{"compound": "ZnSnN₂ (zinc tin nitride)", "space_group": "R-3m", "method": "DD-RSH-CAM", "calculated E_g^dir [eV]": 2.174}
{"compound": "thortveitite (scandium disilicate)", "method": "r2SCAN+D3(BJ)-ATM", "total (electronic + ionic) dielectric constant": 9.7}